{"compound": "Pca2_1 Hf0.5Zr0.5O2(111) ferroelectric capacitor with Ir(111) electrodes under short-circuit boundary conditions", "system": "6 cation planes thick, ordered alloy, fcc Ir strained to fit the film, abrupt single-domain model, polarization counted from cubic fluorite, polarized from bottom to top, with one O vacancy just above cation plane 5 from the bottom (by its place in the cubic fluorite), on a site that is fourfold in the bulk, one per 45 Å², neutral cell, planes counted from the interface that the polarization points away from", "method": "r2SCAN+rVV10", "remark": "not checked against measurements", "cation–anion polar displacement along the film normal in cation plane 1 [Å]": 0.08, "cation–anion polar displacement along the film normal in cation plane 2 [Å]": 0.14, "cation–anion polar displacement along the film normal in cation plane 3 [Å]": 0.13, "cation–anion polar displacement along the film normal in cation plane 4 [Å]": 0.15, "cation–anion polar displacement along the film normal in cation plane 5 [Å]": 0.13, "cation–anion polar displacement along the film normal in cation plane 6 [Å]": 0.47}
{"compound": "a shorted capacitor of wurtzite Al0.67Sc0.33N (0001) between Ti-ended TiN(111) electrodes", "system": "8 cation planes thick, ordered alloy with zigzag chains of the rarer cation, rock-salt TiN strained to fit the film, single domain, with Mg in place of all the outermost cations at its top interface, polarized toward the top interface, planes counted from the interface that the polarization points away from", "method": "r2SCAN+rVV10", "remark": "not checked against measurements; the electrode is strained by up to 5.6%; an interface reacted", "cation–anion polar displacement along the film normal in cation plane 1 [Å]": 0.62, "cation–anion polar displacement along the film normal in cation plane 2 [Å]": 0.51, "cation–anion polar displacement along the film normal in cation plane 3 [Å]": 0.52, "cation–anion polar displacement along the film normal in cation plane 4 [Å]": 0.53, "cation–anion polar displacement along the film normal in cation plane 5 [Å]": 0.52, "cation–anion polar displacement along the film normal in cation plane 6 [Å]": 0.51}
{"compound": "short-circuited TaC(110)/wurtzite AlN(0001)/TaC(110) capacitor", "system": "8 cation monolayers, rocksalt TaC epitaxially strained to the film, atomically sharp interfaces, monodomain, layers counted along P", "method": "r2SCAN+rVV10", "remark": "not checked against measurements; an electrode reconstructed", "cation–anion polar displacement along the film normal in cation plane 1 [Å]": 0.58, "cation–anion polar displacement along the film normal in cation plane 2 [Å]": 0.58, "cation–anion polar displacement along the film normal in cation plane 3 [Å]": 0.59, "cation–anion polar displacement along the film normal in cation plane 4 [Å]": 0.59, "cation–anion polar displacement along the film normal in cation plane 5 [Å]": 0.59, "cation–anion polar displacement along the film normal in cation plane 6 [Å]": 0.59}